Computed values

crystal, space group, functional, elastic Debye temperature [K]
CsMg4As3, P4/mmm, PBEsol, 256.3
NbIrCo2, P4/mmm, PBEsol, 497.0